| formula | space group | system | theory | remark | workfunction [eV] |
|---|---|---|---|---|---|
| K2CuO2 | - | (110) film, about 11 Å thick (on the ordered crystal's own axes), with Ni for the outermost Cu | DFT-LDA | doubtful: the run may have ended in a false, metastable or unconverged electronic or spin state | 3.82 |
| intermetallic Mg3RhCu2In3 | - | (10-10)-oriented film, slab thickness of about 13 Å, indexed in the ordered cell, In atoms nearest the surface replaced with Hg | DFT (PBEsol) | - | 4.18 |
| lanthanum copper gallium germanide (LaCu2GaGe) | P4/nmm | (100) surface, 6.3 Å slab | HSE06 hybrid DFT | - | 3.63 |
| intermetallic Zr2Ni2Sn | P42/mnm | (100) surface, 7.0 Å slab | vdW-DF | - | 3.26 |
| magnesium cobalt arsenide (MgCoAs) | Pnma | (010) surface, 3.9 Å slab | DFT-LDA | - | 4.11 |
| Hf2CN | P4/nmm | (110) surface, 6.8 Å film | DFT (PBEsol) | - | 2.97 |
| intermetallic Ru2CuAl3 | P4/nmm | (100) surface, 10.6 Å slab | HSE06 hybrid DFT | - | 4.91 |
| intermetallic TiNbMnRu | - | (110)-oriented film, ~9 Å thick, outermost Mn replaced by Re | HSE06 hybrid DFT | - | 4.83 |
| HfZr2Ga2 | P4/mbm | (100) surface, 10.8 Å film | HSE06 hybrid DFT | - | 3.81 |
| titanium niobium germanide (Ti4NbGe3) | I4/mcm | (101) surface, 4.5 Å slab | r2SCAN meta-GGA | - | 3.94 |
| GeSi3C | R-3m | (11-20) surface, 5.4 Å slab | HISS | - | 4.88 |
| intermetallic VWPd4 | P4/mmm | (110) surface, 5.8 Å slab | HSE06 hybrid DFT | - | 4.52 |